Calculated properties

compound; space group; system; functional; σ(E_ads) of COOH from the BEEF-vdW ensemble [eV]; Bayesian error estimate σ for the difference in COOH and HCOO adsorption energies (BEEF-vdW) [eV]; σ(E_ads) of HCOO from the BEEF-vdW ensemble [eV]
Cu4SnGe; Cmcm; (150) surface; the study of adsorption in BEEF-vdW (on RPBE's structures); 0.21; 0.16; 0.23